Calculated properties

PBEsol run on Sn8AuPd (C222, #21), -1.6% biaxial strain in the (010) plane (remark: doubtful) finished: energy relative to the unstrained cell = 3.995 meV/atom
PET-MAD-S 1.6 (machine-learned potential) run on Li8SiGeO8 (Amm2, #38), +1% uniaxial strain along [010] finished: energy relative to the unstrained cell = 0.429 meV/atom, uniaxial stress, positive in tension = 1.463 GPa
PET-OMat-S (machine-learned potential) run on Sn3Ge3N8 (Pm), -0.75% biaxial strain in the (001) plane finished: energy relative to the unstrained cell = 0.911 meV/atom, mean in-plane stress, positive in tension = -1.160 GPa
SevenNet-0 (machine-learned potential) run on ordered W0.5Mo0.5N (Cc, #9), -3% biaxial strain in the (001) plane, other dimensions held finished: energy relative to the unstrained cell = 49.52 meV/atom, mean in-plane stress, positive in tension = -26.41 GPa
SevenNet-l3i5 (machine-learned potential) run on Ni4YLuSi4 (C2/m, #12), +1.5% biaxial strain in the (001) plane, other dimensions held finished: energy relative to the unstrained cell = 6.414 meV/atom, mean in-plane stress, positive in tension = 4.466 GPa
BLYP run on B2NP (P3m1, #156), -0.5% uniaxial strain along [1-100] finished: energy relative to the unstrained cell = 0.292 meV/atom, uniaxial stress, positive in tension = -1.859 GPa
PBE+D3(BJ) run on 3R-MoS2 (R3m), +2% uniaxial strain along [0001] finished: energy relative to the unstrained cell = 0.819 meV/atom, uniaxial stress, positive in tension = 0.961 GPa
PBE run on ordered K0.5Rb0.5Au (Fm-3m, #225), -0.8% biaxial strain in the (001) plane finished: energy relative to the unstrained cell = 0.422 meV/atom, mean in-plane stress, positive in tension = -0.202 GPa
PBEsol run on AlGa4PAs4 (R3m, #160), -2% biaxial strain in the (0001) plane finished: energy relative to the unstrained cell = 9.835 meV/atom, mean in-plane stress, positive in tension = -3.566 GPa
PBE run on ordered CdSe0.25Te0.75 (P3m1, #156), +2% biaxial strain in the (0001) plane, other dimensions held finished: energy relative to the unstrained cell = 7.026 meV/atom, mean in-plane stress, positive in tension = 1.528 GPa
r²SCAN run on akimotoite (magnesium metasilicate), +1.5% biaxial strain in the (0001) plane finished: energy relative to the unstrained cell = 6.984 meV/atom, mean in-plane stress, positive in tension = 8.328 GPa
PET-MAD-S 1.6 (machine-learned potential) run on ordered ZnS0.5Se0.5 (P3m1, #156), +1.5% biaxial strain in the (0001) plane, other dimensions held finished: energy relative to the unstrained cell = 4.599 meV/atom, mean in-plane stress, positive in tension = 2.248 GPa
GFN1-xTB (tight binding) run on ordered Sn0.5Ge0.5 (Imm2, #44), -2% uniaxial strain along [010] finished: energy relative to the unstrained cell = 2.050 meV/atom, uniaxial stress, positive in tension = -1.153 GPa
SevenNet-0 (machine-learned potential) run on rutile magnesium fluoride (P4_2/mnm, #136), -3% uniaxial strain along [100] finished: energy relative to the unstrained cell = 2.567 meV/atom, uniaxial stress, positive in tension = -2.397 GPa
PET-OMat-S (machine-learned potential) run on Hf2In2O7 (C2/m, #12), +0.75% shear strain between [010] and [100] finished: energy relative to the unstrained cell = 0.089 meV/atom, shear stress = 0.252 GPa
PET-OMat-S (machine-learned potential) run on InRh3Fe2 (P-3m1, #164), -1% biaxial strain in the (11-20) plane finished: energy relative to the unstrained cell = 2.601 meV/atom, mean in-plane stress, positive in tension = -2.881 GPa
PET-OMat-S (machine-learned potential) run on ordered Si0.5Ge0.125Sn0.375 (Cm, #8), +2.4% biaxial strain in the (001) plane, other dimensions held finished: energy relative to the unstrained cell = 11.62 meV/atom, mean in-plane stress, positive in tension = 2.797 GPa
revTPSS run on ordered HgSe0.5Te0.5 (P-4m2, #115), -3% uniaxial strain along [001] finished: energy relative to the unstrained cell = 1.548 meV/atom, uniaxial stress, positive in tension = -0.498 GPa
PBEsol run on strontium hafnate (P4/mbm, #127), -1.5% uniaxial strain along [110] finished: energy relative to the unstrained cell = 2.896 meV/atom, uniaxial stress, positive in tension = -4.397 GPa
PBE run on wurtzite aluminum nitride (P6_3mc, #186), +1.2% shear strain between [0001] and [1-100] finished: energy relative to the unstrained cell = 0.534 meV/atom, shear stress = 1.345 GPa
PET-OMAD-S (machine-learned potential) run on RbYCdN2 (P222), +1.2% biaxial strain in the (100) plane finished: energy relative to the unstrained cell = 1.937 meV/atom, mean in-plane stress, positive in tension = 1.075 GPa
GFN1-xTB (tight binding) run on Al2GaPAs2 (Cm, #8), -1.5% biaxial strain in the (001) plane finished: energy relative to the unstrained cell = 3.493 meV/atom, mean in-plane stress, positive in tension = -1.724 GPa
r²SCAN run on Ru4Ge3Si (R3), -1.5% biaxial strain in the (0001) plane finished: energy relative to the unstrained cell = 8.628 meV/atom, mean in-plane stress, positive in tension = -6.543 GPa
PBEsol run on Zr2PbBaO6 (Pmm2, #25), +0.5% uniaxial strain along [010] finished: energy relative to the unstrained cell = 0.240 meV/atom, uniaxial stress, positive in tension = 1.112 GPa